DFT results

[CHGNet 0.3.0 (machine-learned potential)] rutile F2Fe [P42/mnm, tetragonal]: shear modulus (Hill average) = 18.15 GPa, Young's modulus (Hill average) = 49.95 GPa, Poisson's ratio (Hill average) = 0.376, longitudinal speed of sound in a polycrystal = 4.749 km/s, transverse speed of sound in a polycrystal = 2.117 km/s, elastic Debye temperature = 303.8 K; vs expt.: Debye temperature 298 K
[GGA-PBEsol] fluorite-type O2Sn [Fm-3m, cubic], on the lattice of ZrO2: bulk modulus = 221 GPa; vs expt.: unstrained O2Sn (cassiterite (rutile structure), P42/mnm): bulk modulus 212.3 GPa (298 K, adiabatic)